According to r²SCAN, intermetallic SrZn₂Al₅ [Immm] (remark: metallic, and in good metals electrons carry most of the heat) has a B/G of 1.69, a speed of longitudinal sound waves of 5.54 km s⁻¹, a transverse acoustic velocity of 3.19 km s⁻¹, a mean sound speed of 3.54 km s⁻¹, a T_Debye of 394 K and a κL,min of 0.93 W/mK.

At the r²SCAN level, Y₈CN₃S₄ [R-3m] (remark: metallic, and in good metals electrons carry most of the heat) shows a B/G of 1.46, a speed of longitudinal sound waves of 6.73 km s⁻¹, a transverse acoustic velocity of 4.03 km s⁻¹, a mean sound speed of 4.46 km s⁻¹, a T_Debye of 506 K and a κL,min of 1.2 W/mK.

According to r²SCAN, intermetallic Mg₃Ag₂Ga₄ [C2/m] (remark: metallic, and in good metals electrons carry most of the heat) has a B/G of 2.81, a speed of longitudinal sound waves of 4.15 km s⁻¹, a transverse acoustic velocity of 2.04 km s⁻¹, a mean sound speed of 2.29 km s⁻¹, a T_Debye of 258 K and a κL,min of 0.66 W/mK.

According to r2SCAN+rVV10, La₆GeSe₅ [C2/m] (remark: metallic, and in good metals electrons carry most of the heat) has a B/G of 1.86, a speed of longitudinal sound waves of 4.43 km s⁻¹, a transverse acoustic velocity of 2.48 km s⁻¹, a mean sound speed of 2.76 km s⁻¹, a T_Debye of 269 K and a κL,min of 0.56 W/mK.

According to r²SCAN, intermetallic V₂W₂Cr [C2/m] (remark: metallic, and in good metals electrons carry most of the heat) has a B/G of 2.88, a speed of longitudinal sound waves of 5.51 km s⁻¹, a transverse acoustic velocity of 2.69 km s⁻¹, a mean sound speed of 3.02 km s⁻¹, a T_Debye of 374 K and a κL,min of 1.0 W/mK.

According to r²SCAN, intermetallic V₁₃Al₃ [Amm2] (remark: metallic, and in good metals electrons carry most of the heat) has a B/G of 1.92, a speed of longitudinal sound waves of 6.64 km s⁻¹, a transverse acoustic velocity of 3.68 km s⁻¹, a mean sound speed of 4.10 km s⁻¹, a T_Debye of 506 K and a κL,min of 1.3 W/mK.

According to r²SCAN, intermetallic EuRhIn₂ [Cmcm] (remark: metallic, and in good metals electrons carry most of the heat) has a B/G of 2.75, a speed of longitudinal sound waves of 3.45 km s⁻¹, a transverse acoustic velocity of 1.71 km s⁻¹, a mean sound speed of 1.92 km s⁻¹, a T_Debye of 201 K and a κL,min of 0.47 W/mK.

At the r²SCAN level, VCrFe [P4/nmm] (remark: metallic, and in good metals electrons carry most of the heat) shows a B/G of 1.30, a speed of longitudinal sound waves of 6.20 km s⁻¹, a transverse acoustic velocity of 3.82 km s⁻¹, a mean sound speed of 4.21 km s⁻¹, a T_Debye of 539 K and a κL,min of 1.4 W/mK.